formula & case & method & remark & smallest bonded Zn–O distance [Å] & d$_{max}$(Zn–O) [Å] & Zn–N bond length to the adsorbate [Å] \\
\hline
clean a-InGaZnO$_4$ slab & surface Zn atom (bonded to 3 O, and to N of the adsorbate; 1.2 Å below the adsorbate-free surface's top heavy atom) beside reacted Ti(NMe2)4 (split into C6H18N3Ti (on O and Zn) and C2H6N (on Ga)), adsorbed at a surface density of 0.86 × 10¹⁴ per cm² & r2SCAN+rVV10 & one small patch, and a learned potential made the glass; other products may be lower & 1.88 & 2.14 & 2.10 \\